Simulation summary

We ran r2SCAN on rescaled PBEsol geometries on a free-standing 1.18 nm thick (100) film of Pt [Fm-3m] (6 atomic layers, 300 K, current along [001]) (remark: not checked against measurements) and found that its ballistic-limit G/W is 22.6 G₀/nm, its ballistic conductance per unit area is 1.48 ×10¹⁵ S/m², its conductance per unit cross section relative to bulk in the ballistic limit is 0.717 and its σ/σ_bulk (same constant τ) is 0.512.
When gaseous ZnMe(nPr) (name: methyl(propyl)zinc) is calculated with B2GP-PLYP-D3(BJ)//ωB97X-D3(BJ) (remark: not checked against measurements), the adiabatic ionization energy (AIE) is 8.33 eV.
When the gas-phase reaction InCl2(dmp) → InCl2 + dmp (dmp: 3-dimethylaminopropyl) is calculated with CCSD(T)//PBE0-D3(BJ) (remark: not checked against measurements), the DH_298 (bond dissociation enthalpy) is 355.5 kJ/mol.
We ran HSE06-D3//r2SCAN+rVV10 on the SiBr4/anatase TiO2(101) adsorption system with a bare substrate (coverage 0.86 per nm², reacted: split into SiBr3 (on O and Ti) and Br (on Ti), 1 Br-Si bond opened) (remark: not checked against measurements; other products may be lower) and found that its reactive adsorption energy E_ads vs. gas-phase adsorbate (more negative = stronger binding) is -1.95 eV.
We ran r2SCAN+rVV10 on a full inhibitor layer of 1,3-diisopropylimidazol-2-ylidene (bound by IiPr → C9H15N2* + ½ H2) on clean W(110) (supercell area 1.48 nm², surface density 1.3 molecules per nm²) and found that its mean d(N-W) of the bonds to the surface is 2.13 Å, its mean d(C-W) of the bonds to the surface is 2.37 Å, its mean net Bader charge of the largest adsorbed fragment per molecule is -1.79 e and its μ_cell(inhibited) − μ_cell(uninhibited), positive for the positive end outward is 1.62 e Å.
When the gas-phase reaction In(nPr)3 → In(nPr)2 + nPr is calculated with a collision-limit estimate on ωB97M(2)//PBE0-D3(BJ) (remark: not checked against measurements), the common logarithm of an upper bound on the high-pressure-limit rate constant in s⁻¹ at 200 °C is -7.2, the common logarithm of an upper bound on the high-pressure-limit rate constant in s⁻¹ at 300 °C is -2.2 and the common logarithm of an upper bound on the high-pressure-limit rate constant in s⁻¹ at 400 °C is 1.3.
We ran r2SCAN with spin–orbit coupling on D022 NbPd3 (remark: not checked against measurements) and found that its (ρ₀λ)_a, constant mean free path is 11.7 ×10⁻¹⁶ Ω m², its resistivity–mean free path product for transport along c, constant-λ approximation is 19.6 ×10⁻¹⁶ Ω m² and its direction-averaged ρ₀λ product (constant mean free path approximation) is 13.5 ×10⁻¹⁶ Ω m².
We ran transition-state theory on optB88-vdW//r2SCAN+rVV10 (no better than guessing on published processes) on the initial uptake of bis(ethylcyclopentadienyl)ruthenium after the inhibitor 3-hexyne (100 Pa; a full layer wherever it stays) on bare ruthenium(0001) versus amorphous HfO2, OH coverage 6.7 nm⁻² (P_prec = 10 Pa) (remark: r2SCAN+rVV10 missed its lab check on sticking probabilities; first steps on ideal surfaces, not a film's selectivity; one patch of a glass that a learned potential made; this approach missed its lab check on selectivity; uptake on Ru(0001) is rough) and found that its log10 of the ratio of the uptake rate on Ru(0001) to that on HfO2 at 350 °C is -3.9.
We ran ωB97M-V//ωB97X-D3(BJ) on gaseous SiH2(PH3) (name: dihydrido(phosphine)silicon) and found that its proportion of Si 3p character in the extra electron's orbital in the optimised anion structure is 63 %, its proportion of H 1s character in the extra electron's orbital in the optimised anion structure is 15 %, its proportion of P 3p character in the extra electron's orbital in the optimised anion structure is 10 %, its proportion of P 3s character in the extra electron's orbital in the optimised anion structure is 6 %, its contribution from outside the free atoms' occupied shells to the extra electron's orbital in the optimised anion is 6 % and its rms radius of the added electron's orbital at the anion equilibrium geometry is 2.6 Å.
When the gas-phase reaction Ru(hfac)2(CO)2 → Ru(hfac)2(CO) + CO (hfac: hexafluoroacetylacetonate) is calculated with rev-vdW-DF2//PBE0-D3(BJ) (remark: the same calculation in ωB97M-V missed its lab check), the enthalpy of reaction at 298 K is 195.4 kJ/mol.
We ran PBE0-D3(BJ)/SMD//B3LYP-D4 with 12 explicit outer waters on [Ga(H2O)6]³⁺ + C2H3N ⇌ [Ga(C2H3N)(H2O)5]³⁺ + H2O in water (ligand, in any protonation state: acetonitrile) (remark: the same calculation in ωB97M-V/SMD missed its lab check; the method's mean absolute error on like measurements is 2.2 log units; a structure keeps a stray imaginary mode) and found that its log10 of the complex formation constant at 25 °C is -0.7.
We ran r2SCAN+rVV10 on a slab model of the orthorhombic Pca21 HfO2 (011) surface (free-standing, 8 cation layers) (polar c axis, coverage of 3 HCl per 37 Å² on each face) (remark: not checked against measurements; it may have no barrier to the lower form; only metastable) and found that its cation Bader charge averaged over cation layer 1 (layer 1 at the positive polar face) is 2.61 e, its cation Bader charge averaged over cation layer 2 (layer 1 at the positive polar face) is 2.64 e, its cation Bader charge averaged over cation layer 3 (layer 1 at the positive polar face) is 2.66 e, its cation Bader charge averaged over cation layer 4 (layer 1 at the positive polar face) is 2.66 e, its cation Bader charge averaged over cation layer 5 (layer 1 at the positive polar face) is 2.67 e and its cation Bader charge averaged over cation layer 6 (layer 1 at the positive polar face) is 2.67 e.
We ran HSE06 on r2SCAN geometries on an O atom (bonded to 2 Ga and 1 Zn; 3.03 Å from the defect) at an O vacancy holding one H (charge +1; as H on metal; the missing O was bonded to 2 Ga and 1 Zn; nearest metals Ga at 1.7 Å, Ga at 1.8 Å, Zn at 3.4 Å, Ga at 3.9 Å and In at 3.9 Å) in amorphous InGaZnO4 of low density (5.24 g/cm³) (remark: such values missed their lab check; a learned potential made the glass) and found that its NQCC C_Q for ¹⁷O is 4.83 MHz.
When Pt2Si [I4/mmm] is calculated with r2SCAN + defect scattering theory (remark: not checked against measurements; this defect holds the excess only above a site fraction of about 1e-02 at 400 °C; spin-orbit coupling would change it), the residual resistivity per at.% excess Si in the dilute limit, with Si_Pt antisite defects is 18.6 uOhm cm.
We ran r2SCAN with HSE06 band edges on a Zn atom occupying a Ta lattice site (Zn(Ta)) in B-tantalum(V) oxide [C2/c] (optimal growth conditions for doping, Zn at -2.42 eV and Ta at -8.07 eV on a chemical-potential scale where the pure elements are 0) (remark: not checked against measurements) and found that its formation energy E_f of the defect with charge +2 for a Fermi level at the top of the valence band is 1.88 eV, its formation energy E_f of the defect with charge +1 for a Fermi level at the top of the valence band is 3.33 eV, its formation energy E_f of the defect with charge 0 for a Fermi level at the top of the valence band is 4.92 eV, its formation energy E_f of the defect with charge -1 for a Fermi level at the top of the valence band is 6.78 eV, its formation energy E_f of the defect with charge -3 for a Fermi level at the top of the valence band is 9.18 eV and its formation energy (EF = Eg/2) is 2.07 eV.
We ran r2SCAN+rVV10 on one Cd atom on free-standing graphene with a four-atom hole (one C and its three neighbours) whose 6 rim atoms each carry one H (remark: not checked against measurements; assumes that the spin changes freely) and found that its through-sheet diffusion barrier from where the atom lands is 2.49 eV.